First-principles data

* amorphous Ga-Zn mixed oxide with a molar Ga-to-Zn ratio of 1:2, O atom (neighbours Zn at 1.98 Å (which has 4 O), Ga at 2.00 Å (3 O), Zn at 2.06 Å (4 O), Zn at 2.31 Å (4 O); 4.35 Å from the defect) at an O vacancy holding one H (charge 0; as H on metal; the missing O was bonded to 1 Ga and 3 Zn; nearest metals Zn at 1.7 Å, Zn at 1.9 Å, Zn at 2.3 Å, Ga at 2.7 Å and Zn at 3.3 Å): LAK on r²SCAN geometries (remark: not checked against measurements; a learned potential made the glass; this form is never the stable one in HSE06) isotropic component of the ¹⁷O hyperfine tensor -146 MHz, smallest-magnitude ¹⁷O A-tensor principal component -129 MHz, intermediate-magnitude principal value of the ¹⁷O hyperfine tensor -129 MHz, largest-magnitude principal value of the ¹⁷O hyperfine tensor -180 MHz